First-principles data

When the Va$_{\mathrm{Ti}}^{×}$ defect (site 1 of 2) in tetragonal Ti$_2$ZrHfO$_8$ in #82 (supercell of 24 atoms) is calculated with PBEsol, the net spin magnetic moment per cell is 4 μB and the maximum local spin moment is 0.652 μB.

When B substituting for C in Na2PdC2 in P-3m1 (1 in 12) is calculated with r2SCAN (remark: doubtful), the net spin magnetic moment per cell is 0.999 μB and the maximum local spin moment is 0.270 μB.

When the Va$_{\mathrm{Sc}}^{×}$ defect in wolframite-type scandium orthotantalate (supercell of 24 atoms) is calculated with r2SCAN, the net spin magnetic moment per cell is 3 μB and the maximum local spin moment is 0.797 μB.

When the Va$_{\mathrm{Si}}^{×}$ defect (site 2 of 2) in alpha-trisilicon tetranitride (supercell of 28 atoms) is calculated with PBE, the net spin magnetic moment per cell is 4 μB and the maximum local spin moment is 0.318 μB.